First-principles data

| Formula | Space group | Case | Functional | Result | measured |
|---|---|---|---|---|---|
| Li<sub>2</sub>O<sub>3</sub>Ti | Imm2 | - | optB88-vdW | ΔH<sub>f</sub> -3.06 eV atom⁻¹ | Li2O3Ti (A): formation enthalpy = -2.8859 eV/atom (298 K) |
| CaFe<sub>2</sub>Si<sub>2</sub> | I4/mmm | -2% [100] uniaxial strain | PBEsol+SOC | net magnetization 0.57 μB per atom | - |